Simulation summary

LaMg5Ga3 (Cmcm); r²SCAN; ε′(633 nm) -6.5; ε″(633 nm) 24
Ba3CuPaS6 (Cc); r²SCAN+rVV10; protactinium 5f band centre (filled states only, valence band top at zero) -1.37 eV; n(S 3p) per atom summed over filled states 4.9; sulfur 3p band centre (filled states only, valence band top at zero) -2.04 eV
Ba3MnNpS6 (R-3c); r²SCAN+rVV10; atomic volume 25.8 Å³/atom
Rb2PbS2 (P2_1/c); r²SCAN+rVV10; mean Rb Bader volume 29.6 Å3; mean Pb Bader volume 33.6 Å3; mean S Bader volume 37.7 Å3
Nb2Se3 (P3m1); r²SCAN+rVV10; n(Nb 4d) per atom summed over filled states 4.3; occupied Nb 4d band center relative to the Fermi level -3.04 eV; n(Se 4p) per atom summed over filled states 4.3; occupied Se 4p band center relative to the Fermi level -4.05 eV
Sr3Pt2Al9 (Immm); r²SCAN; unscreened free-electron (Drude) plasma energy 3.65 eV; minimum unscreened plasma energy over polarizations 2.55 eV; lowest plasmon energy 13.71 eV; −Re(ε)/Im(ε) at a wavelength of 633 nm 0.03; α_s (opaque sample) 41 %; visible light transmission (VLT) through a 10 nm film 26 %
La2PtZn4Ge3 (P-4m2); r²SCAN; shortest Zn–Ge distance 2.47 Å; shortest Pt–Zn distance 2.54 Å; shortest La–Zn distance 3.27 Å
Nb4C2AsS (P-6m2); r²SCAN; Im ε_inter at ħω = 0.5 eV 48; Im ε_inter at ħω = 0.75 eV 50; Im ε_inter at ħω = 1 eV 65; Im ε_inter at ħω = 1.25 eV 37; Im ε_inter at ħω = 1.5 eV 25; Im ε_inter at ħω = 2 eV 18
Y4TeSe3 (P63/mmc); r²SCAN+rVV10; unscreened free-electron (Drude) plasma energy 2.72 eV; minimum unscreened plasma energy over polarizations 2.13 eV; lowest plasmon energy 15.43 eV; −Re(ε)/Im(ε) at a wavelength of 633 nm 1.8; α_s (opaque sample) 38 %; visible light transmission (VLT) through a 10 nm film 70 %
K2AuTaS4 (Fddd); r²SCAN+rVV10; computed electronic band gap 2.44 eV
Cs2LiAsI6 (Fm-3m); r²SCAN+rVV10; E_hull 40 meV per atom; cohesive energy per atom 2.57 eV per atom; ρ 4.70 g/cm³; spin-orbit-corrected formation energy per atom -1.063 eV per atom
K6PaO6 (R-3); r²SCAN; EFG V_zz (K) 4.38 ×10²¹ V/m²; EFG asymmetry parameter η at the K site 0.92; magnitude of the K quadrupole coupling constant 6.39 MHz; highest nuclear quadrupole resonance frequency of potassium 3.61 MHz; EFG V_zz (O) 4.70 ×10²¹ V/m²; EFG asymmetry parameter η at the O site 0.16
Sr3In9Ge2 (Immm); r²SCAN; unscreened free-electron (Drude) plasma energy 3.88 eV; minimum unscreened plasma energy over polarizations 3.25 eV; lowest plasmon energy 11.31 eV; −Re(ε)/Im(ε) at a wavelength of 633 nm 0.31; α_s (opaque sample) 32 %; visible light transmission (VLT) through a 10 nm film 18 %
Ti2Mn2Fe2GeSi (P-4m2); r²SCAN; EFG V_zz (Mn) -0.70 ×10²¹ V/m²; EFG asymmetry parameter η at the Mn site 0.89; magnitude of the Mn quadrupole coupling constant 5.59 MHz; highest nuclear quadrupole resonance frequency of manganese 1.51 MHz; EFG V_zz (Fe) -0.46 ×10²¹ V/m²; EFG asymmetry parameter η at the Fe site 0.55
Ca2Pd2Hg (Immm); r²SCAN; Im ε_inter at ħω = 0.5 eV 30; Im ε_inter at ħω = 0.75 eV 22; Im ε_inter at ħω = 1 eV 17; Im ε_inter at ħω = 1.25 eV 16; Im ε_inter at ħω = 1.5 eV 9.4; Im ε_inter at ħω = 2 eV 10
Ba8PdPt3 (R-3m); r²SCAN+rVV10; reflectivity for light of wavelength 450 nm 24 %; reflectivity for light of wavelength 550 nm 42 %; reflectivity for light of wavelength 633 nm 40 %; reflectivity for light of wavelength 650 nm 42 %